HfMoPtS6 (space group P3m1, trigonal) by vdW-DF3-opt2 -> atomic volume 19.3 Å³ per atom
Sn2SiGe2 (space group R3m, rhombohedral), biaxially strained by +2.4% in the (0001) plane, cell otherwise fixed by SevenNet-0 (machine-learned potential) -> strain energy 9.347 meV/atom, mean in-plane stress σ∥ (positive = tensile) 2.188 GPa
Ag2Sb2MnTe6 (space group C2/m, monoclinic) by MS0 -> density of states N(E) averaged over approximately EF ± 0.4 eV 0.408 states/eV per atom, electron spin polarization in an energy window around EF 35.44 %, maximum atom-resolved spin moment 4.123 μB
Sr2CaGa2As4 (space group C2/m, monoclinic), biaxial ε∥ = -1.2%, (001) plane by DFT-HSE06 -> calculated Eg 0.46 eV
In2GaBP4 (space group Pmm2, orthorhombic) by PET-OMat-S+D3(BJ) (machine-learned potential) -> atomic volume 20.1 Å³ per atom
SrCaLa4O8 (space group Amm2, orthorhombic) by MS-PBEl -> electron effective mass 0.93 m_0
Y2PbSi (space group Amm2), on the lattice of Y2SiGe by DFT-r2SCAN -> K0 129 GPa
Pd5Bi (space group Cmme, orthorhombic), +2.25% uniaxial strain parallel to [100] by DFT-HSE06 -> calculated Eg 0.00 eV